Calculated properties

SiMe3Cl adsorbed on GaN(0001), with three F for every four top Ga atoms, coverage 0.95 per nm², reacted: split into SiC3H9 (on F) and Cl (on Ga), 1 Si-Cl bond opened | RPBE-D3//r2SCAN+rVV10 (remark: not checked against measurements; the slab has an unscreened polarization field; other products may be lower) | adsorption energy with surface reaction, referenced to the gas-phase molecule (exothermic negative) -1.66 eV
O3 on GaAs(100) (2×2) with As dimers each bearing a single H, coverage 0.78 per nm², reacted: split into O2 (on As and Ga) and O (on As and Ga), 1 O-O bond opened | RPBE-D3//r2SCAN+rVV10 (remark: not checked against measurements; other products may be lower) | adsorption energy with surface reaction, referenced to the gas-phase molecule (exothermic negative) -3.69 eV
BCl3 on bare (11-20)-oriented 4H-SiC, coverage 0.93 per nm², reacted: split into BCl2 (on C and Si) and Cl (on Si), 1 B-Cl bond opened | rev-vdW-DF2//r2SCAN+rVV10 (remark: the same calculation in r2SCAN+rVV10 missed its lab check; other products may be lower) | adsorption energy with surface reaction, referenced to the gas-phase molecule (exothermic negative) -3.21 eV
SOCl2 adsorbed on Si(111), with one H on each top Si atom, coverage 0.87 per nm², reacted: split into SOCl (on Si) and Cl (on Si), 1 S-Cl bond opened | HSE06-D3//r2SCAN+rVV10 (remark: not checked against measurements; other products may be lower) | adsorption energy with surface reaction, referenced to the gas-phase molecule (exothermic negative) -1.07 eV
O3 on Si-H-terminated α-cristobalite SiO2(101) (4.9 Si-H per nm²), coverage 0.61 per nm², reacted: split into OH (with H from the surface, on Si) and O2H (with H from the surface, on Si), 1 O-O bond opened | RPBE-D3//r2SCAN+rVV10 (remark: not checked against measurements; other products may be lower) | adsorption energy with surface reaction, referenced to the gas-phase molecule (exothermic negative) -6.75 eV
Si2Cl6 adsorbed on hydroxylated monoclinic HfO2(-111), with 2.3 terminal OH, 2.3 bridging OH and 2.3 H2O per nm², coverage 0.76 per nm², reacted: split into Si2Cl4 (on O) and 2 × Cl (on Hf), 2 Si-Cl bonds opened | RPBE-D3//r2SCAN+rVV10 (remark: not checked against measurements; other products may be lower) | adsorption energy with surface reaction, referenced to the gas-phase molecule (exothermic negative) -1.95 eV
XeF2 on fluorinated bixbyite Y2O3(111) (3.1 bridging F/nm²), coverage 0.52 per nm², reacted: split into Xe (on Y) and 2 × F (on Y), 2 Xe-F bonds opened | RPBE-D3//r2SCAN+rVV10 (remark: not checked against measurements; other products may be lower) | adsorption energy with surface reaction, referenced to the gas-phase molecule (exothermic negative) -2.73 eV
hydroxylated β-Ga2O3(010) (5.8 terminal + 5.8 bridging OH per nm²) with adsorbed Si2Cl6, coverage 0.73 per nm², reacted: split into Si2Cl5 (on O) and Cl (on Ga), 1 Si-Cl bond opened | HSE06-D3//r2SCAN+rVV10 (remark: not checked against measurements; other products may be lower) | adsorption energy with surface reaction, referenced to the gas-phase molecule (exothermic negative) -2.15 eV
HBr adsorbed on AlN(10-10), with one NH2 on each top Al and one H on each top N, coverage 1.08 per nm², reacted: split into Br (unbound) and H (on N), 1 Br-H bond opened | ωB97M-V//r2SCAN+rVV10 (remark: not checked against measurements; other products may be lower) | adsorption energy with surface reaction, referenced to the gas-phase molecule (exothermic negative) -1.59 eV
CF2 adsorbed on fluorinated anatase TiO2(001), with 4.7 terminal F per nm², coverage 0.78 per nm², reacted: split into CF (on O and Ti) and F (on Ti), 1 C-F bond opened | rev-vdW-DF2//r2SCAN+rVV10 (remark: not checked against measurements; the real surface's reconstruction is left out; other products may be lower) | adsorption energy with surface reaction, referenced to the gas-phase molecule (exothermic negative) -1.89 eV
MoCl5 on amorphous Al2O3 bearing 7.2 nm⁻² F, coverage 0.90 per nm², reacted: split into MoCl4 (on Al and O) and Cl (on Al), 1 Mo-Cl bond opened | rev-vdW-DF2//r2SCAN+rVV10 (remark: not checked against measurements; one small patch, and a learned potential made the glass; the surface is metastable, as it has a lower form; other products may be lower) | adsorption energy with surface reaction, referenced to the gas-phase molecule (exothermic negative) -1.51 eV
NbCl5 adsorbate on a clean CoSi2(111) substrate ending in a Si/Co/Si trilayer, coverage 0.91 per nm², reacted: split into NbCl3 (on Co and Si) and 2 × Cl (on Si), 2 Nb-Cl bonds opened | r2SCAN+rVV10 (remark: not checked against measurements; other products may be lower) | adsorption energy with surface reaction, referenced to the gas-phase molecule (exothermic negative) -3.08 eV
HBr on unpassivated, bare Ni(100), coverage 1.04 per nm², reacted: split into Br (on Ni) and H (on Ni), 1 Br-H bond opened | vdW-DF2 (remark: the same calculation in r2SCAN+rVV10 missed its lab check; other products may be lower) | adsorption energy with surface reaction, referenced to the gas-phase molecule (exothermic negative) -1.71 eV
InMe3 adsorbed on bare diamond(100), with symmetric dimers (2×1), coverage 0.99 per nm², reacted: split into InCH3 (on C) and 2 × CH3 (on C), 2 In-C bonds opened | ωB97M-V//r2SCAN+rVV10 (remark: the same calculation in r2SCAN+rVV10 missed its lab check) | adsorption energy with surface reaction, referenced to the gas-phase molecule (exothermic negative) -6.15 eV
Si2Cl6 on an initially clean (100) surface of Si0.5Ge0.5 with tilted (buckled) dimers in a p(2×2) arrangement, coverage 0.82 per nm², reacted: split into Si2Cl5 (on Ge) and Cl (on Si), 1 Si-Cl bond opened | rev-vdW-DF2//r2SCAN+rVV10 (remark: the same calculation in r2SCAN+rVV10 missed its lab check; one random arrangement of the alloy; other products may be lower) | adsorption energy with surface reaction, referenced to the gas-phase molecule (exothermic negative) -2.18 eV
EtSH adsorbed on hydroxylated tetragonal SrTiO3(001), SrO-ended, with 3.3 OH that bridge two Sr and 3.3 lattice OH per nm², coverage 0.83 per nm², reacted: split into C2H5S (on Sr) and H (on O), 1 S-H bond opened | rev-vdW-DF2//r2SCAN+rVV10 (remark: not checked against measurements; the real surface's reconstruction is left out; the surface is metastable, as it has a lower form; other products may be lower) | adsorption energy with surface reaction, referenced to the gas-phase molecule (exothermic negative) -1.05 eV